Computed values

formula; space group; case; theory; surface energy γ [J/m2]
Ba2HfO4; I4/mmm; (001) surface; r2SCAN; 0.59